DFT results

Mg4Hg2CdGa (I4/mcm) by DFT-r2SCAN -> intermediate-to-maximum principal plasma frequency ratio 0.94, flat-surface absorptance averaged over the solar spectrum 16 %, luminous transmittance in daylight (10 nm film) 20 %, Q$_{LSP}$ (−ε′/ε″) at 532 nm 2.00, reflectivity at 532 nm 83 %, 532 nm reflectivity contrast between light polarizations 4 points
CaV$_{2}$O$_{6}$ (calcium metavanadate) (I4/mmm, no. 139) by G₀W₀@r²SCAN, with spin-orbit coupling where it matters, averaged at 300 K, over all directions -> ⟨m$_{e}$*⟩ (G₀W₀) 0.78 m_e
tin oxide (Sn$_{4}$O$_{7}$) (P4$_{2}$/m, no. 84) by r²SCANh -> calculated bandgap 1.18 eV
SrBiTiNbO$_{6}$ (F$\bar{4}$3m, no. 216) by DFT-r2SCAN -> volume 12.7 Å³ per atom